First-principles data

Crystal; Symmetry; Case; Theory; Remark; Result
NbN; P-6m2, No. 187; Fe diffusion via vacancies, on Nb's site, paired with a vacancy of Nb; DFT-r2SCAN; -; "q_Bader(Fe) at the transition state 0.81 e; local magnetic moment on Fe in the transition state 2.80 Bohr magnetons; defect relaxation volume in the saddle-point configuration -4.8 Å^3; nearest iron-nitrogen distance at the transition state 2.23 Å; nearest iron-niobium distance at the transition state 2.82 Å"
excess Fe atom in non-crystalline HfO2; -; charge +3, mean over cells' lowest sites; DFT-r2SCAN; a learned potential made the glass; "Q_B(Fe) 1.79 e; total spin magnetic moment 5 Bohr magnetons"
one excess Fe atom in methyl-terminated silicate glass (SiCOH) having 2 methyl groups per 3 Si atoms; -; charge +2, mean over cells' lowest sites; DFT-r2SCAN; the glass is a bond-switching model; "Q_B(Fe) 1.48 e; total spin magnetic moment 4 Bohr magnetons"
TiAlN2; I41/amd; Fe on Al's site, an ordered alloy; DFT-r2SCAN; -; "net Bader charge of iron 1.17 e; atomic magnetic moment of iron 3.22 Bohr magnetons; Ω_rel 1.9 Å^3; minimum Fe-N distance 2.08 Å"
Ti2AlC; P63/mmc, No. 194; Fe at the C position (Fe_C); DFT-r2SCAN; -; "net Bader charge of iron -1.10 e; atomic magnetic moment of iron 0 Bohr magnetons; Ω_rel 6.7 Å^3; minimum Fe-Ti distance 2.05 Å; minimum Fe-C distance 2.20 Å"
WSi2; I4/mmm; interstitial Fe; DFT-r2SCAN; -; "net Bader charge of iron -2.12 e; atomic magnetic moment of iron 0.98 Bohr magnetons; Ω_rel 17.7 Å^3; minimum Fe-Si distance 2.05 Å; minimum Fe-W distance 2.59 Å"
single Fe impurity in OSG (SiCOH) with a CH3/Si ratio of 1; -; charge +2, mean over cells' lowest sites; DFT-r2SCAN; the glass is a bond-switching model; "Q_B(Fe) 1.47 e; total spin magnetic moment 4 Bohr magnetons"
NbSi2; P6222, No. 180; Fe diffusion via vacancies, on Nb's site, paired with a vacancy of Nb; DFT-r2SCAN; -; "net atomic charge of Fe from Bader analysis, lowest-energy state 0.12 e; magnetic moment of the iron atom in the minimum-energy configuration 1.74 Bohr magnetons; ΔV_rel (ground state) -12.5 Å^3; shortest Fe–Si interatomic distance in the most stable configuration 2.53 Å; shortest Fe–Nb interatomic distance in the most stable configuration 3.20 Å"